DFT results

Within HSE06, on the structure from r²SCANh, of the electrons alone, at long wavelengths, ordered Hg0.5Zn0.5SiAs1.5P0.5 [P1] is found to have an index of refraction calculated with HSE06 of 3.347 and a HSE06 birefringence of 0.033.